With r2SCAN+rVV10, we obtain for Rb2La2CeS6 [C2/m] a volume of 32.2 Å³/atom. Calculations on Y6NpO12 [R-3] with r2SCAN+U yield a volume of 14.0 Å³/atom.